* BaSrNb2O6 in Fm-3m, at 5 GPa: HSE06 computed energy band gap 0.0 eV
* SnZrTiC in No. 186, at the lattice parameters of ScZrSnC: PBEsol computed energy band gap 0.0 eV
* PtAgCuAl3 in Pmm2: r2SCAN+SOC computed energy band gap 0.0 eV
* LaCuGa2 in R-3m: AM05 computed energy band gap 0.0 eV
* Cs2PdH4 in P42/mnm, +3.6% uniaxial strain along [001]: HSE06 computed energy band gap 4.1 eV
* WV4Zr in No. 216, pressure: 6 GPa: r2SCAN+rVV10 computed energy band gap 0.0 eV
* GaAlIn4As4Sb2 in No. 1: HSE06 computed energy band gap 0.4 eV
* Mn4S3Te in Cm: HSE12s (remark: not the ground state) computed energy band gap 1.6 eV
* GaInCdSe2Te2 in No. 5, pressure: 1 GPa: HSE06 computed energy band gap 1.8 eV
* Ca5SrO6 in No. 12: HSE06 computed energy band gap 5.2 eV
* BiSb3S4Te2 in No. 8, [010] axis strained by +2%, remaining dimensions unchanged: HISS computed energy band gap 1.1 eV
* Ga6Ca4O13 in No. 217: HSE12s computed energy band gap 5.1 eV
* GeHfO3 in No. 160: HSE06 computed energy band gap 4.7 eV
* Pt4La4SbAs3 in No. 44: r2SCAN+SOC computed energy band gap 0.0 eV
* GeSi2 in No. 141, +1% [100] uniaxial strain: HSE06 computed energy band gap 1.0 eV
* InTlK2O4 in No. 10: HSE06 computed energy band gap 2.6 eV
* HfSr2S4 in No. 139, at the lattice parameters of Ba2HfS4: LDA computed energy band gap 0.6 eV
* PbHfGe2O8 in No. 35: HSE06 computed energy band gap 2.5 eV
* RuTi2NbN4 in No. 156: HSE06 computed energy band gap 0.0 eV
* Fe2P2O7 in No. 12: HSEsol (remark: doubtful: the run may have ended in a false, metastable or unconverged electronic or spin state) computed energy band gap 1.1 eV
* Pt2Hf2Sr in No. 139: HSE06 computed energy band gap 0.0 eV
* ordered In0.25Al0.75As in No. 139: HSE06 computed energy band gap 0.0 eV
* Ga2Si2S3O3 in No. 1: HSE06 computed energy band gap 3.0 eV
* BaAs2Bi in No. 12: HSE06 computed energy band gap 0.5 eV